Calculated properties

the splitting of a free WCl2 molecule into neutral WCl and Cl fragments was studied in PBE0-D3(BJ)//ωB97X-D3(BJ) (remark: not checked against measurements; a ground state's spin is unsure), where its bond dissociation energy (BDE) at 0 K equals 4.49 eV.
Al_i in amorphous Y2Si2O7 (charge +3, mean over cells' lowest sites) was studied in r2SCAN (remark: a learned potential made the glass), where its net Bader charge of Al equals 2.59 e and its net spin magnetization equals 0 Bohr magnetons.
The Cu interstitial in monoclinic HfO2 in P2_1/c (charge +2, spin 1/2, about Ci symmetry, nucleus: Cu with 4 O at 1.90 to 1.91 Å and 2 Hf at 2.55 Å, part of the defect and with the most spin) was studied in DD-PBE0 on HSE06 geometries, where its atomic spin population (Voronoi partitioning) equals 0.624 electrons.
SiH2Cl2 adsorbate on a free graphene layer (coverage 0.77 per nm², intact) was studied in rev-vdW-DF2//r²SCAN+rVV10 (remark: not checked against measurements), where its adsorption energy E_ads (negative = exothermic) equals -0.32 eV.
An ordered monolayer of the amine C4H11N (R-NH2 → RNH2*, R = butyl) on α-Al2O3 (surface orientation (0001), no adsorbates) (3.41 molecules per nm², 2 per cell) was studied in rev-vdW-DF2 (remark: this kind of calculation missed its lab check), where its monolayer height, measured from the uncoated surface's highest atom to the molecules' highest atom with H omitted equals 4.4 Å.
Within ωB97M-V//ωB97X-D3(BJ), the gas-phase dissociation HfF4(OH2)⁻ (in loosely held pieces) → HfF3(OH2)⁻ (as loosely held pieces) + F (remark: not checked against measurements) is found to have a reaction energy for dissociation at 0 K of 6.20 eV.
the gas-phase dissociation NbOF2⁺ → NbF2⁺ + O was studied in ωB97M-V//ωB97X-D3(BJ) (remark: not checked against measurements; unsure, as CCSD(T) disagrees), where its reaction energy for dissociation at 0 K equals 6.23 eV.
The etch step (*Si)3SiH + CF2(g) → (*Si)2SiH-CF2-*Si (CF2 inserting into the Si-Si back bond) on Si(111) covered by 1 ML H (one per top Si atom) (1.15 nm² cell) was studied in HSE06-D3(BJ)//r²SCAN+rVV10 (remark: r2SCAN+rVV10 missed its lab check on barriers), where its energy barrier from the adsorbed state equals 0.65 eV, its ETS − E_separated reactants equals 0.54 eV, its Ea,rev equals 1.66 eV and its overall activation barrier (maximum energy increase from any state to a subsequent one) equals 0.65 eV.
Within r²SCAN + Boltzmann transport, PdBi in P6_3/mmc (remark: this method missed its lab check) is found to have an EMFP at 295 K, ∥ a (ρλ product / phonon-limited resistivity) of 9.53 nm, a λc at 295 K, electron mean free path from (ρλ)_c/ρph,c of 8.93 nm, an a-axis electron mean free path at 295 K (current-weighted average) of 9.85 nm and a λe along c (current-weighted, T = 295 K) of 10.2 nm.
Within r²SCAN + a Boltzmann size-effect model, rock-salt SnAs ((110) top surface, current along [1-10], single crystal with fully diffuse surfaces) (remark: not checked against measurements; its bulk resistivity comes from a calculation that missed its lab check; the phonons aren't converged) is found to have a 295 K resistivity of a 5 nm-thick film of 25.6 μΩ-cm, a 295 K resistivity of a 10 nm-thick film of 17.3 μΩ-cm and a 295 K resistivity of a 20 nm-thick film of 13.0 μΩ-cm.
An In atom (bonded to 6 O; 3.93 Å from the defect) at interstitial H (charge +1; as a hydroxyl; nearest metals In at 2.6 Å, In at 2.7 Å, In at 2.7 Å, In at 2.8 Å and In at 3.0 Å) in amorphous In-Zn oxide (In:Zn = 5:1) was studied in r2SCAN (remark: such values missed their lab check, which had only other elements; a learned potential made the glass), where its ¹¹⁵In quadrupolar coupling constant C_Q equals 225 MHz and its asymmetry parameter of the nuclear quadrupole interaction equals 0.36.
Migration of the Ga interstitial in HfSiO4 in I4_1/amd (path: the lowest for long-range travel along one line, charge +1) was studied in HSE06 (remark: not checked against measurements), where its lowest eigenvalue of the saddle-point elastic dipole tensor relative to the orientation-averaged ground state (positive for lattice expansion) equals -0.8 eV, its second-largest eigenvalue of the migration dipole tensor P_sad − ⟨Pgs⟩, ground state averaged over its orientations, positive sign for dilation equals -0.1 eV and its ΔP_max, largest principal elastic dipole of the transition state after subtracting the orientation-averaged ground-state dipole (positive for dilatation of the crystal) equals 6.7 eV.
A free-standing 0.41 nm thick (010) film of TiSi2 in Fddd (with a the shortest axis and c the longest, 6 atomic layers, both faces Si-terminated and cut 0.72 Å above the next Ti layer) was studied in RPBE on rescaled r²SCAN geometries (remark: not checked against measurements; partly reconstructed from the ideal cut), where its per-atom excess energy E_exc vs. bulk (0 K) equals 0.661 eV atom⁻¹ and its effective surface energy γ_eff at 0 K (excess energy per nominal area) equals 1.53 J m⁻².
Within transition-state theory on optB88-vdW//r²SCAN+rVV10, tetrakis(dimethylamido)molybdenum adsorbed on a full inhibitor layer of (dimethylamino)trimethylsilane (bound by SiMe3(NMe2) → SiC5H14N* + ½ H2; 2.0 per nm²) on clean molybdenum (110) surface (1.54 nm² cell, gas at 10 Pa) (remark: not checked against measurements; with estimated vibrations) is found to have a log10 θeq of the intact molecule at 250 °C, neglecting reactions of -7.8.
Within ωB97M-V without VV10//ωB97X-D3(BJ), gaseous HfF(NMe2)3 (name: tris(dimethylamido)fluorohafnium) is found to have a permanent electric dipole moment of 2.03 D.
The complex formed by the H interstitial and a vacant W site in 2H-WSe2 in P6_3/mmc (2H polytype, at the measured lattice, charge -1) was studied in r2SCAN (remark: the ground state's spin is unsure), where its atoms-in-molecules (AIM) charge of one selenium atom 4.6 Å from the defect's center equals -0.54 e, its atoms-in-molecules (AIM) charge of one tungsten atom 4.8 Å from the defect's center equals 1.06 e and its atoms-in-molecules (AIM) charge of one tungsten atom 5.7 Å from the defect's center equals 1.06 e.
Within RPBE on rescaled PBEsol geometries, the step along [1-10] on the (110) surface of W in Im-3m (unreconstructed, one layer high, from the vicinal (3 3 -2) surface with terraces 4.7 Å wide) (remark: such dipoles came out smaller than the few measured ones) is found to have a dipole moment per step-edge period μ_step (positive for a work function decrease) of 0.376 D.
Al(N(CH3)2)2* + CuI* → Al(N(CH3)2)2I* + Cu* on the Al-terminated θ-CuAl2(001) surface was studied in rev-vdW-DF2 (remark: this method missed its lab check), where its reaction barrier referenced to the separately adsorbed reactants equals 0.51 eV.
Within HSE06, the Ru interstitial in GaN (net spin 1 μB at charge +1 and 0 μB at charge 0, in a metastable form at charge +1) (remark: one charge is never the lowest (negative U); the spin is unsure; such values missed their lab check) is found to have a free-to-bound emission linewidth at 0 K (hole capture in charge state 0) of 0.40 eV.
Within harmonic transition-state theory on RPBE//rev-vdW-DF2, the reaction cyclo[C(CHCH2)CHCHCHCH]* + O* → cyclo[C(CHCH)CHCHCHCH]* + OH* on Ir(211) is found to have a log₁₀(k1/s⁻¹), forward step, per site with θ = 1 for each adsorbed reactant, T = 200 °C of -5.2, a log₁₀(k1/s⁻¹), forward step, per site with θ = 1 for each adsorbed reactant, T = 300 °C of -2.1, a log₁₀(k1/s⁻¹), forward step, per site with θ = 1 for each adsorbed reactant, T = 400 °C of 0.1 and a log10 of the backward rate constant in site⁻¹ s⁻¹ at 300 °C and unit coverages of 2.9.
Within HSE06 + one-dimensional multiphonon theory, Si-site Zr in beta-Si3N4 (net spin 1 μB at charge -1 and 0 μB at charge -2) (remark: such values missed their lab check badly, and real capture can be far faster) is found to have a direct multiphonon electron capture cross-section at 300 K, charge state -1 of 1.3e-17 cm², a direct multiphonon electron capture cross-section at 150 K, charge state -1 of 1.4e-18 cm², a direct multiphonon electron capture cross-section at 450 K, charge state -1 of 4e-17 cm², an electron capture coefficient Cn at 300 K by direct multiphonon capture, initial charge state -1 of 1.8e-10 cm³/s and an apparent activation energy for thermally activated electron capture, from σn(T) near 300 K, capture at charge -1 of 0.08 eV.
Within transition-state theory with Eckart tunneling on PBE0-D3(BJ)//ωB97X-D3(BJ), the gas-phase formation of CH3Si(CH3)2SiH3 and H2 from SiH(CH3)3 and SiH4 by silylation (remark: not checked against measurements) is found to have a log₁₀[k∞(100 °C)/(cm³ molec⁻¹ s⁻¹)] of -51.5, a log₁₀[k∞(200 °C)/(cm³ molec⁻¹ s⁻¹)] of -43.3, a log₁₀[k∞(300 °C)/(cm³ molec⁻¹ s⁻¹)] of -37.8 and a log₁₀[k∞(400 °C)/(cm³ molec⁻¹ s⁻¹)] of -34.0.
C-site Bi in 3C-SiC was studied in r2SCAN, where its Q_Bader(Bi), q = +2 equals -1.12 e and its Q_Bader(Bi), q = +1 equals -1.50 e.
Within r2SCAN, an O atom (bonded to 4 Zn; 2.88 Å from the defect) at an O vacancy holding one H (charge -1; as H on metal; the missing O was bonded to 1 In and 3 Zn; nearest metals In at 1.9 Å, Zn at 1.9 Å, Zn at 2.3 Å, Zn at 2.4 Å and Zn at 3.6 Å) in a-InZnO (In:Zn = 1:2) (remark: not checked against measurements; a learned potential made the glass; it may ionize in a larger cell; metals trap two of the electrons, and in HSE06 such forms are almost never as stable as charge +1; without the cell's charged background, about 0.2 eV higher per unit of positive charge; with the core hole its sign may differ) is found to have an O 1s binding energy shift in the initial-state approximation, relative to the O mean in the pristine film of -0.09 eV and a ΔEB(O 1s, initial state) with respect to the same site in the defect-free cell of 0.08 eV.
Within RPBE//rev-vdW-DF2, the reaction Al(acac)(CH3)2* → Al(acac)(CH3)* + CH3* on Al/Sc-terminated Al3Sc(111) (acac: acetylacetonate) (remark: the reactant is unbound in this method, so this means little) is found to have a forward activation barrier from the adsorbed reactant of 0.76 eV.
the gas-phase dissociation SOCl⁺ → SO + Cl⁺ was studied in ωB97M-V//ωB97X-D3(BJ) (remark: not checked against measurements), where its reaction energy for dissociation at 0 K equals 5.86 eV.
adsorbed AsH3 on clean CoSi2(111) with a Si–Co–Si triple layer as the outermost layer (coverage 0.91 per nm², intact) was studied in vdW-DF2, where its shortest interfacial As-Co bond, adsorbate As to substrate Co equals 2.42 Å.
Within LDA, a rutile TiO2 supercell (8 formula units) with 2 In and 1 Mo substituting for Ti atoms (lowest arrangement found, stress-free, space group Imm2) (remark: not checked against measurements) is found to have a calculated band gap of 1.99 eV.
the gas-phase dissociation InMeBr2 → InMeBr + Br was studied in r²SCAN-D4//ωB97X-D3(BJ) (remark: not checked against measurements), where its bond dissociation energy (BDE) at 0 K equals 3.39 eV.
Within r2SCAN, migration of the Ti interstitial in WN in Pm-3m is found to have a q_Bader(Ti) at the transition state of 1.67 e, a m_Ti at the TS of 0.0 Bohr magnetons, a saddle-point relaxation volume of 11.9 Å3 and a shortest Ti-N interatomic distance at the saddle point of 2.04 Å.
A surface O atom (bonded to H, Ga and In; donating an H bond to O; 2.7 Å below the surface's top heavy atom) of amorphous InGaZnO4 surface with OH at an areal density of 6.9 nm⁻² was studied in HSE06 ΔSCF on r²SCAN+rVV10 geometries (remark: its lab check passed, but had no case like this; one small patch, and a learned potential made the glass; the surface is metastable, as it has a lower form), where its O 1s CEBE (vs. vacuum, calibrated to one measured line) equals 535.99 eV and its O 1s CLS relative to the substrate component equals 1.46 eV.
Within r²SCAN-D4//ωB97X-D3(BJ), the gas-phase ion-pair formation e⁻ + InMe(SiMe3) → In(SiMe3)⁺ + CH3⁻ + e⁻ (remark: not checked against measurements) is found to have a thermochemical threshold Eth(0 K) of 7.72 eV.